DFT results

r2SCAN run on PbSiO4 (space group I41/amd) finished: shear modulus = 67 GPa, modulus of elasticity = 178 GPa
r2SCAN+rVV10 run on Tl3Cu2Br5 (space group R32) finished: E_f = -0.7 eV per atom
DD-r2SCANH with spin-orbit coupling run on bismuth oxyselenide (Bi2O2Se) (space group P-3m1) finished: calculated band gap = 1.7 eV
r2SCAN with spin-orbit coupling run on half-Heusler HfPdSn finished: spin-orbit split-off energy ΔSO (r2SCAN) = 0.001 eV, r²SCAN spin-splitting energy ΔE at the VBM = 37 meV, CBM spin splitting (r2SCAN) = 0.000 meV, Rashba parameter at the conduction band minimum (r2SCAN) = 0.06 eV Å, single-axis share of the spin texture at the conduction band minimum in r²SCAN = 50 %
r2SCAN run on Y2C2As (space group C2/m) finished: E_f = -0.9 eV per atom
r2SCAN run on Li9Pd2 (space group C2/m) finished: volume per atom = 16 Å^3/atom
r2SCAN+rVV10 run on AgCuS4 (space group P2/m) finished: volume per atom = 18 Å^3/atom
r2SCAN run on SrCo3O6 (space group P-31m) (remark: the magnetic order is undecided) finished: magnetic moment per atom = 0.0 μ_B/atom
PBE run on χ-WCo3 finished: E_f = -0.1 eV per atom
r2SCAN run on thallium cadmium trifluoride (TlCdF3) (space group P3m1) finished: ρ_calc = 7.36 g/cc, E_hull (compound itself excluded from the hull) = 84 meV per atom, energy of cohesion = 3.33 eV per atom; vs experimental value: TlCdF3 (perovskite (cubic), Pm-3m): density = 7.309 g/cm³ (298 K, X-ray)
PBE run on HoTiSi (space group P4/nmm) finished: E_f = -0.7 eV per atom
r2SCAN run on ThTi2N4 (space group Pnma) finished: calculated band gap = 0.3 eV